DFT results

Ta2MoN5 in Cmcm, No. 63, (110) surface plane by r2SCAN+rVV10 -> surface energy 1.27 J/m²
TaSbO5 in Cc, (010) surface by r2SCAN -> surface energy 1.35 J/m²